First-principles data

In2TeSe (Fmmm) by r2SCAN -> formation energy -0.46 eV/atom
tetragonal Hf$_2$Co (I4/mcm) by HSE06 -> formation energy -0.07 eV/atom
triclinic Cu$_2$CdSnS$_2$Se$_2$ (P1), P1 order with 50% unlike pairs by r2SCAN -> formation energy -0.47 eV/atom
rhombohedral AlB$_3$P$_4$ (R3m) by LDA (remark: doubtful: it includes the strain energy of another functional's geometry) -> formation energy -0.30 eV/atom
MgIn2HfO6 (R-3) by PBEsol -> formation energy -2.41 eV/atom
rhombohedral NaIn$_2$TiCl$_6$ (R$\bar{3}$) by PET-OMat-S (machine-learned potential) -> formation energy -1.50 eV/atom
monoclinic Sr$_5$LaN$_4$ (C2/m) by PBEsol -> formation energy -0.74 eV/atom
orthorhombic Cu$_2$SnS$_2$Se (Cmc2$_1$) by PBEsol -> formation energy -0.33 eV/atom